DFT results

ZrMo2B4 (#71) by r2SCAN → density of states within about 0.2 eV of the Fermi energy 0.344 states/eV per atom
Ti2CoGa (#123) by HSE06 → density of states within about 0.4 eV of the Fermi energy 0.551 states/eV per atom
ScZr4Co5 (#123) by PBEsol → cell volume per atom 15.4 A^3/atom
AgGaO2(100) (#33), 10.9 Å film by r2SCAN → EA 5.16 eV
IrNiGe2 (#26), neutral vacant germanium site (next to 2 Ge, 2 Ir and 4 Ni), 32-atom cell by r2SCAN → mean outward relaxation of the nearest neighbours around the defect 0.018 angstrom, greatest distance moved by any host atom 0.127 angstrom
NbRhNi2(001) (#59), 9.2 Å film by LDA → WF 4.86 eV
TaNbPdS6 (#8) by HSE06+D3(BJ) → excess enthalpy over a mechanical mixture of C2/m Ta2PdS6 and C2/m Nb2PdS6 -0.091 meV atom⁻¹
Ba2SrIn (P1), Ca substituting for Ba (11-fold site), 1 in 16 by HSE06 → substitution energy 0.01 eV
InGa2Al2Sb5 (#8), substitutional lead on the gallium site (site 1 of 2), 1 in 6 by HSE06 (remark: doubtful: it includes the strain energy of another functional's geometry) → substitution energy 1.43 eV
YNb2B6, film, in (10-10) orientation,, about 14 Å thick ({11-20} on the underlying hexagonal axes) by TM → density of states within about 0.2 eV of the Fermi energy 0.231 states/eV per atom
MoInO4(001) (#14), 7.3 Å film by TASK → VBM depth below vacuum 6.51 eV
Pd2SbTe3 (P-3) by HSE06 → density of states within about 0.4 eV of the Fermi energy 0.372 states/eV per atom
YSc2In3N6 (Pmm2), As substituting for N (site 3 of 6), 1 in 12 by r2SCAN → a 3.378 angstrom, unit-cell parameter b 4.758 angstrom, lattice parameter c 10.07 angstrom, average bond length at the dopant site (6 nearest neighbors) 2.593 angstrom, volume change per atom 7.306 %
ScAl5N6 (#157) by PBEsol → theoretical largest gap near EF 3.828 eV, theoretical highest occupied to lowest unoccupied eigenvalue gap 3.828 eV
L12 TiIr3 (Pm-3m), Y substituting for Ti, 1 in 8 by PBEsol → density of states within about 0.4 eV of the Fermi energy 0.769 states/eV per atom
Ta2RuCoSi2(11-20) (#166), 7.8 Å film by LDA → WF 4.70 eV